A Ga atom (bonded to 4 O; 2.49 Å from the defect) at interstitial H (charge +1; as a hydroxyl; nearest metals Ga at 2.5 Å, Ga at 2.5 Å, Zn at 2.6 Å, In at 2.7 Å and In at 2.7 Å) in non-crystalline In–Ga–Zn oxide with [In]:[Ga]:[Zn] = 2:1:2 was studied in LAK on r²SCAN geometries (remark: such values missed their lab check; a learned potential made the glass; includes a lasting rearrangement of the glass; the sign means little, as η is near 1), where its ⁷¹Ga quadrupole coupling C_Q (eQV_zz/h) equals 9.7 MHz.
Within LAK on r²SCAN geometries, a Ga atom (bonded to 4 O; 3.16 Å from the defect) (the lower in coupling of 2 such) at an O vacancy with two H 4.2 and 7.2 Å away (charge +2; as one H on metal and a hydroxyl; the missing O was bonded to 3 Ga; the metals nearest to the vacant site are Ga at 1.9 Å, Ga at 2.2 Å, Ga at 2.3 Å, Ga at 3.0 Å and Ga at 3.0 Å) in amorphous indium-gallium oxide (1:5 In:Ga) (remark: such values missed their lab check; a learned potential made the glass) is found to have a ⁷¹Ga quadrupole coupling C_Q (eQV_zz/h) of -20.0 MHz.